Computed values

Within rev-vdW-DF2, N2 dissociation (N2* → 2 N*) on Ir(111) with 3.9 preadsorbed NH per nm² (lateral cell area: 1.03 nm²) (remark: not checked against measurements; the layer rearranges into a lower form than its reference; the search may have missed a lower arrangement of the layer) is found to have a reaction energy (each species adsorbed separately) of 0.42 eV.

Within rev-vdW-DF2, the reaction cyclo[CH2CH2CH2CHCH]* → cyclo[CH2CH2CHCHCH]* + H* on Co(0001) (remark: not checked against measurements) is found to have a reaction energy (each species adsorbed separately) of -0.08 eV.

The reaction O-H* + ZrCl4 → O-ZrCl3* + HCl (first ligand exchange) on hydroxylated (-111) surface of monoclinic HfO2, bearing 2.3 terminal and 2.3 bridging OH groups per square nanometre (lateral cell area of 1.31 nm²) was studied in ωB97M-V//r2SCAN+rVV10 (remark: not checked against measurements), where its reaction energy (from the separated reactants to the separated products) equals -1.97 eV, its reaction energy (from the separated reactants to the adsorbed products, before desorption) equals -2.62 eV and its desorption energy of the gaseous product equals 0.65 eV.

Within rev-vdW-DF2, the reaction (CH3)2NNH2* → CH3N(CH2)NH2* + H* on Mo/N-terminated β-Mo2N(001) (remark: not checked against measurements) is found to have a reaction energy (each species adsorbed separately) of -0.49 eV.

The etch step (*Ge)2SiCl2 + Cl(g) → (*Ge)SiCl3 + *Ge• (Cl• breaking the Si-Ge back bond, from the Si side; once the site has reacted with 1 Cl2; Ge in place of two of the site's Si neighbours) on Si(100)-(2×1), with one Cl on each dimer atom (1.18 nm² cell) was studied in HSE06-D3(BJ)//r2SCAN+rVV10 with a CCSD(T) cluster correction (remark: not checked against measurements; includes the strain of a crowded layer; the path was followed in a higher electronic state; without the halogen atom's spin-orbit coupling), where its reaction energy (from the separated reactants to the product) equals -2.56 eV.

Within RPBE//rev-vdW-DF2, the reaction Ru(Me-amd)2(CO)2* → Ru(Me-amd)(CO)2* + Me-amd* on Ru(10-15) (Me-amd: N,N'-dimethylacetamidinate) (remark: this method puts whole depositions too far uphill) is found to have a reaction energy (each species adsorbed separately) of -2.07 eV.

The reaction Si-CH3 + H2 → Si-H + CH4 of one molecule with one Si-CH3 bond in amorphous organosilicate dielectric (SiCOH) containing one -CH3 group per silicon atom (simulated as Si22C22O33H66) (3 typical bonds, averaged) was studied in PBE0-D3(BJ) on r2SCAN+rVV10 geometries (remark: the same calculation in r2SCAN+rVV10 missed its lab check on reaction energies; the glass is a bond-switching model), where its reaction energy (from the free gas and the empty glass, with the by-product removed to the gas, negative if favourable) equals -0.07 eV.

The reaction Ru(EtCp)2 → C14H17Ru* + H* (by C-H scission; Ru(EtCp)2 = bis(ethylcyclopentadienyl)ruthenium) at a full inhibitor layer of 3-hexyne (bound by hexyne → C6H9* + ½ H2; 3.3 per nm²) on bare Mo(110) (1.54 nm² cell) was studied in rev-vdW-DF2//r2SCAN+rVV10 (remark: not checked against measurements; the inhibitors move aside, over an unknown barrier), where its reaction energy (from the separated reactants to the adsorbed products) equals 0.45 eV.

the reaction TiCpCl3* + H* → TiCl3* + CpH* on Si-terminated C54-TiSi2(111) was studied in r2SCAN+rVV10//rev-vdW-DF2 (remark: this method puts whole depositions too far uphill), where its reaction energy (each species adsorbed separately) equals 0.41 eV.

Within rev-vdW-DF2//r2SCAN+rVV10, the reaction Ru(C6H6)(chd) → Ru(C6H6)* + chd (with further changes of bonds; Ru(C6H6)(chd) = (benzene)(1,3-cyclohexadiene)ruthenium) on a-SiO2 (4.1 OH/nm²) (slab cell with a surface area of 1.45 nm²) (remark: not checked against measurements; one patch of a glass that a learned potential made; the slab has a lower form) is found to have a reaction energy (from the separated reactants to the separated products, with the surface annealed) of 1.14 eV.

Within optB88-vdW//rev-vdW-DF2, the reaction IrCl(CO)3* + AlH3* → Ir(CO)3* + AlH3Cl* on Al/Ir-terminated IrAl(110) (remark: this method puts whole depositions too far uphill; a bond is so stretched that an adsorbate may be little more than its pieces) is found to have a reaction energy (each species adsorbed separately) of -1.11 eV.

Within HSE06-D3(BJ)//r2SCAN+rVV10, the reaction Mg (adatom) + Ga (top layer) → Mg (top layer) + Ga (adatom) (an adatom's exchange into the top layer) on clean GaAs(110) (1.35 nm² cell) (remark: not checked against measurements) is found to have a reaction energy of 0.19 eV and a reaction energy (to the product, at the best site found) of -0.41 eV.

SiH2Br(ads) → SiHBr(ads) + H(ads) on Si-terminated NbSi2(10-12) was studied in r2SCAN+rVV10//rev-vdW-DF2 (remark: not checked against measurements), where its reaction energy (each species adsorbed separately) equals -0.40 eV.

scission of SiI2CH2CHCH2* into SiICH2CHCH2* and I* on Si-terminated MnP-type RhSi(011) (cell axes ordered b < a < c) was studied in optB88-vdW//rev-vdW-DF2 (remark: not checked against measurements), where its reaction energy (each species adsorbed separately) equals -0.36 eV.

Within rev-vdW-DF2 on r2SCAN+rVV10 geometries, the reaction Si-Si + H2O → Si-OH + H-Si of one molecule with one Si-Si bond in amorphous SiO_x (x = 1.75) in a supercell of composition Si40O70 (3 typical bonds, averaged) (remark: the same calculation in r2SCAN+rVV10 missed its lab check on reaction energies; the glass is a bond-switching model; many such bonds gave no path) is found to have a reaction energy (from the free gas and the empty glass, negative if favourable) of -0.10 eV.

The reaction [S]* + Ta(NtBu)(NMe2)3 → NMe2* + [S]Ta(NtBu)(NMe2)2* (Ta(NtBu)(NMe2)3 = (tert-butylimido)tris(dimethylamido)tantalum) at a full inhibitor layer of butanethiol (bound by BuSH → C4H9* + S* + ½ H2; 2.7 per nm²) on clean W(110) (slab cell with a surface area of 1.48 nm²) was studied in optB88-vdW//r2SCAN+rVV10 (remark: not checked against measurements; the separated products may be too high), where its reaction energy (from the separated reactants to the separated products) equals 2.74 eV.

the reaction Ru(acac)3* → Ru(CH3C(O)CC(CH3)O)(acac)2* + H* on Al-terminated RuAl(100) (acac: acetylacetonate) was studied in optB88-vdW//rev-vdW-DF2 (remark: this method puts whole depositions too far uphill; close to its periodic image, so may depend on the cell's size), where its reaction energy (each species adsorbed separately) equals -2.63 eV.

Within rev-vdW-DF2//r2SCAN+rVV10, the reaction Mo(CO)6 → Mo(CO)5* + CO on 4H-SiC(0001), with one OH on each top Si atom (0.98 nm² cell) (remark: not checked against measurements; on the hexagonally stacked one of this polytype's two terraces) is found to have a reaction energy (from the separated reactants to the adsorbed products) of 0.71 eV, a reaction energy (from the separated reactants to the separated products) of 0.85 eV and a desorption energy of the gaseous product of 0.13 eV.

Within rev-vdW-DF2//r2SCAN+rVV10, the reaction C6H11O* + H2 → C6H12O + H* at a full inhibitor layer of 3-hexyne (bound by hexyne + H* → C6H11*; 3.0 per nm²) on hydroxylated m-ZrO2(-111) surface (4.5 bridging OH/nm²) (slab cell with a surface area of 1.33 nm²) (remark: r2SCAN+rVV10 missed its lab check on layers' densities and losses) is found to have a reaction energy (from the separated reactants to the adsorbed products) of 1.13 eV, a reaction energy (from the separated reactants to the separated products) of 1.92 eV and a desorption energy of the gaseous product of 0.79 eV.

The reaction O-H* + SiH3Me → O-SiH2Me* + H2 (SiH3Me = methylsilane) on amorphous Al2O3 with 7.2 OH per nm² (1.11 nm² cell) was studied in optB88-vdW//r2SCAN+rVV10 (remark: not checked against measurements; one patch of a glass that a learned potential made; other bonds change too; the slab has a lower form), where its reaction energy (from the separated reactants to the adsorbed products) equals -0.86 eV, its reaction energy (from the separated reactants to the separated products) equals -0.72 eV and its desorption energy of the gaseous product equals 0.14 eV.

Within RPBE//rev-vdW-DF2, the reaction C2H2* → CHC* + H* on Al/Ni-terminated NiAl(110) precovered with 3.2 I per nm² (0.94 nm² cell) (remark: not checked against measurements) is found to have a reaction energy (each species adsorbed separately) of 0.67 eV.

Within RPBE//rev-vdW-DF2, the reaction NH3* + F* → NH2* + HF* on Al-terminated θ-CuAl2(001) (remark: not checked against measurements) is found to have a reaction energy (each species adsorbed separately) of 1.29 eV.

Within RPBE//rev-vdW-DF2, the decomposition of adsorbed Al(N(CH3)2)3Cl to adsorbed Al(N(CH3)2)2Cl and adsorbed N(CH3)2 on Al3Ti(110) with Al termination (remark: this method puts whole depositions too far uphill) is found to have a reaction energy (each species adsorbed separately) of -1.10 eV.

The reaction Y-O + H2O → Y-OH + H-O of one molecule with one Y-O bond in Y2Si2O7 in non-crystalline form (at one representative 2.31 Å Y–O bond, attacked Y coordinated by 7 O, leaving O by 1 Si and 2 Y at 87° and 127° to that bond) was studied in PBE0-D3(BJ) on r2SCAN+rVV10 geometries (remark: the same calculation in r2SCAN+rVV10 missed its lab check on reaction energies; a learned potential made the glass; other bonds change too; the search is unsure in glasses with a metal; the attacked bond doesn't fully break), where its reaction energy (from the free gas and the empty glass, negative if favourable) equals 0.16 eV.

the reaction Rh(chd)* → Rh* + chd* on Rh(111) (chd: 1,3-cyclohexadiene) was studied in rev-vdW-DF2 (remark: this method puts whole depositions too far uphill), where its reaction energy (each species adsorbed separately) equals 0.13 eV.

Within r2SCAN+rVV10, the reaction SiMe3(NMe2) → SiMe3* + NMe2* (with further changes of bonds; SiMe3(NMe2) = (dimethylamino)trimethylsilane) on hydroxylated hexagonal La2O3(0001), with 10.0 OH per nm² (1.20 nm² cell) (remark: not checked against measurements; other bonds change too; the slab has a lower form; the surface has many forms, and lower ones may exist) is found to have a reaction energy (from the separated reactants to the adsorbed products) of -1.72 eV.

Within rev-vdW-DF2//r2SCAN+rVV10, the reaction N-H* + HfCl4 → N-HfCl3* + HCl at a full inhibitor layer of methanesulfonic acid (bound by MeSO3H + NH2* → CH3SO3* + NH3; 3.4 per nm²), less one molecule per cell, on a-Si3N4 with an areal density of 4.3 per nm² for NH2 and 4.3 per nm² for NH (slab cell with a surface area of 1.16 nm²) (remark: not checked against measurements; its edge-sharing tetrahedra may be unusually reactive; one patch of a glass that a learned potential made; the slab has a lower form) is found to have a reaction energy (from the separated reactants to the adsorbed products) of -0.27 eV and a reaction energy (from the separated reactants to the separated products) of 0.13 eV.

the reaction Ta((CH3)3CN)N* → TaN* + (CH3)3CN* on N-terminated ε-TaN(10-11) was studied in rev-vdW-DF2 (remark: this method puts whole depositions too far uphill), where its reaction energy (each species adsorbed separately) equals -0.11 eV.

the splitting of surface-bound SiHOC(CH3)(CHC(CH3)(O)) into surface-bound acac and SiH fragments on the CoSi2(111) slab terminated by silicon (acac: acetylacetonate) was studied in r2SCAN+rVV10//rev-vdW-DF2 (remark: not checked against measurements), where its reaction energy (each species adsorbed separately) equals 0.33 eV.

Within rev-vdW-DF2, the reaction Ti(CH3CH(CH3)O)4(NH3)* → Ti(CH3CH(CH3)O)3(NH3)* + CH3CH(CH3)O* on N/Ti-terminated TiN(100) (remark: this method puts whole depositions too far uphill) is found to have a reaction energy (each species adsorbed separately) of 0.82 eV.

Within HSE06-D3(BJ)//r2SCAN+rVV10 with a ωB97M-V cluster correction, the reaction Cl* + H* → HCl(g) (recombinative desorption) with one atom from each of two neighbouring top atoms that aren't dimerised (GeH-Cl and GeH-H) on otherwise H-passivated Ge(001) 2×1 strained +1.5% in plane (lateral cell area of 2.64 nm²) (remark: not checked against measurements) is found to have a reaction energy (to the separated products) of 0.62 eV, a reaction energy (to the adsorbed products, before desorption) of 0.47 eV and a desorption energy of the gaseous product of 0.16 eV.

Within RPBE//r2SCAN+rVV10, the reaction AsH3(g) → AsH2* + H* (dissociative adsorption; AsH2 goes to the Ge atom and H to the Sn atom) at neighbouring atoms of two dimers in one row (bare Ge and bare Sn) on clean Ge(001)-2×1 (2.56 nm² cell) (remark: not checked against measurements) is found to have a reaction energy (from the separated reactants to the product) of -0.38 eV.